Calculated properties

According to PBE, AlRu in Pm-3m, cubic (at the lattice parameters of ZrRu) has an electronic density of states near the Fermi level (within about 0.2 eV) of 1.157 states/eV per atom and a Fermi-surface average of v_F of 4.051 10⁵ m/s.
At the PBE level, Zn2PI in R-3m, rhombohedral shows an electronic density of states near the Fermi level (within about 0.2 eV) of 0.237 states/eV per atom and a Fermi-surface average of v_F of 5.638 10⁵ m/s.
At the RPBE level, Zr2CN in R-3m, rhombohedral ((0001)-plane biaxial strain: +0.5%) shows an electronic density of states near the Fermi level (within about 0.2 eV) of 0.263 states/eV per atom, a Fermi-surface average of v_F of 7.932 10⁵ m/s, an energy relative to the unstrained structure of 1.032 meV atom⁻¹ and a direction-averaged in-plane stress σ_ip (positive for tension) of 2.437 GPa.
At the LDA level, purple plague (AuAl2) in Fm-3m (at 3 GPa) shows an electronic density of states near the Fermi level (within about 0.2 eV) of 0.299 states/eV per atom and a Fermi-surface average of v_F of 10.93 10⁵ m/s.